[PET-MAD-S 1.6 (machine-learned potential)] cadmium zinc oxide CdZnO2 in P-4m2, No. 115, under uniaxial strain of +1.5% in the [100] direction: lowest zone-center optical phonon frequency (negative if imaginary) = 104.1 cm-1
[SevenNet-0 (machine-learned potential)] GeMoO4 in Cmmm, No. 65 (remark: doubtful: it relaxed to a cell whose proportions differ from the given one's by over 8%): lowest zone-center optical phonon frequency (negative if imaginary) = 113.5 cm-1
[PBE+D3] N2SiZn in P3m1, No. 156: lowest zone-center optical phonon frequency (negative if imaginary) = 160.1 cm-1
[DFT (PBEsol)] MgNSbSi in P3m1, No. 156, under uniaxial strain of +1% in the [0001] direction: lowest zone-center optical phonon frequency (negative if imaginary) = 108.4 cm-1
[CHGNet 0.3.0 (machine-learned potential)] tin silicide SnSi3 in P3m1, No. 156, using the GeSi3 cell parameters: lowest zone-center optical phonon frequency (negative if imaginary) = 36.74 cm-1
[SevenNet-0 (machine-learned potential)] rutile F2Mg in P42/mnm, No. 136, under uniaxial strain of -4.5% in the [100] direction: lowest zone-center optical phonon frequency (negative if imaginary) = 95.23 cm-1
[PET-OMat-S (machine-learned potential)] intermetallic CeLaCu4 in F-43m, No. 216: lowest zone-center optical phonon frequency (negative if imaginary) = 79.67 cm-1
[SevenNet-0 (machine-learned potential)] iridium lithium nitride IrLi3N in Pm-3m, No. 221: lowest zone-center optical phonon frequency (negative if imaginary) = 124.6 cm-1
[DFT (PBE)] GeMg2O6Zr in R3, No. 146 (remark: doubtful): lowest zone-center optical phonon frequency (negative if imaginary) = 171.6 cm-1
[DFT (PBEsol)] AlAs2In5P4 in Cm, No. 8, using the Ga5AlP4As2 cell parameters: lowest zone-center optical phonon frequency (negative if imaginary) = 12.96 cm-1, ε_∞ (isotropic average) = 11.02, zero-frequency electronic refractive index (directional average) = 3.319
[PET-OMat-S (machine-learned potential)] CsCl-type CuZr, +3% biaxial strain parallel to (111), zero out-of-plane strain: lowest zone-center optical phonon frequency (negative if imaginary) = 127.9 cm-1
[DFT (PBEsol)] gallium antimonide GaSb in P4/mmm, No. 123: lowest zone-center optical phonon frequency (negative if imaginary) = 31.73 cm-1
[MACE-MPA-0 (machine-learned potential)] hafnium titanium oxide HfTiO4 in I-4m2, No. 119: lowest zone-center optical phonon frequency (negative if imaginary) = -144.6 cm-1
[SevenNet-l3i5 (machine-learned potential)] tin oxide SnO, 2D sheet: lowest zone-center optical phonon frequency (negative if imaginary) = 91.84 cm-1
[MACE-MPA-0+D3(BJ) (machine-learned potential)] thallium niobium carbide TlNbC2 in P63mc, No. 186: lowest zone-center optical phonon frequency (negative if imaginary) = 20.46 cm-1
[PET-OMat-S+D3(BJ) (machine-learned potential)] potassium copper hydride KCuH3 in I4/mcm, No. 140, under uniaxial strain of -1.2% in the [110] direction: lowest zone-center optical phonon frequency (negative if imaginary) = 102.3 cm-1
[DFT (PBE)] K2NiF4-type Ca2SiO4 in I4/mmm: lowest zone-center optical phonon frequency (negative if imaginary) = 186.6 cm-1, ε_∞ (isotropic average) = 3.751
[MACE-MPA-0 (machine-learned potential)] C15 HfW2: lowest zone-center optical phonon frequency (negative if imaginary) = 104.6 cm-1
[SevenNet-0 (machine-learned potential)] calcium zinc oxide CaZn5O6 in R3, No. 146: lowest zone-center optical phonon frequency (negative if imaginary) = 94.01 cm-1
[MACE-MPA-0 (machine-learned potential)] AsBiCa2K2 in P4mm, No. 99: lowest zone-center optical phonon frequency (negative if imaginary) = 57.87 cm-1
[DFT (PBEsol)] 4H-Ge, (10-10)-plane biaxial strain: +0.75%: lowest zone-center optical phonon frequency (negative if imaginary) = 47.18 cm-1
[MACE-MPA-0 (machine-learned potential)] niobium selenide NbSe2, 2D sheet, isotropic in-plane strain of +1.2%: lowest zone-center optical phonon frequency (negative if imaginary) = 109.2 cm-1
[SevenNet-l3i5 (machine-learned potential)] intermetallic FeCo2Ni in I4/mmm, No. 139: lowest zone-center optical phonon frequency (negative if imaginary) = 158.7 cm-1
[SevenNet-l3i5 (machine-learned potential)] In2Se in I4/mmm (remark: doubtful: it relaxed to a cell whose proportions differ from the given one's by over 8%): lowest zone-center optical phonon frequency (negative if imaginary) = 62.66 cm-1
[DFT (r2SCAN)] hafnium selenide HfSe in P-6m2, No. 187, using the HfS cell parameters: lowest zone-center optical phonon frequency (negative if imaginary) = 261.4 cm-1
[PET-OMat-S (machine-learned potential)] platinum nickel telluride PtNiTe2 in P-3m1, No. 164: lowest zone-center optical phonon frequency (negative if imaginary) = 52.12 cm-1
[DFT (r2SCAN)] PbSi5Ge6 in C2: lowest zone-center optical phonon frequency (negative if imaginary) = 65.16 cm-1
[r²SCAN+rVV10] GeSnO2 in P4mm, at 2 GPa: lowest zone-center optical phonon frequency (negative if imaginary) = 80.04 cm-1
[DFT (r2SCAN)] GeO6Si2 in C2, No. 5: lowest zone-center optical phonon frequency (negative if imaginary) = 126.9 cm-1
[CHGNet 0.3.0 (machine-learned potential)] cadmium zinc telluride CdZnTe2 in P3m1, No. 156: lowest zone-center optical phonon frequency (negative if imaginary) = 17.01 cm-1
[DFT (PBEsol)] ilmenite CdTiO3 in R-3, +1% biaxial strain in the (0001) plane: lowest zone-center optical phonon frequency (negative if imaginary) = 111.0 cm-1, ε_∞ (isotropic average) = 5.796, zero-frequency electronic refractive index (directional average) = 2.408, birefringence (n_e − n_o) = -0.186
[DFT (LDA)] zirconium selenide ZrSe in P63/mmc, No. 194: lowest zone-center optical phonon frequency (negative if imaginary) = 173.3 cm-1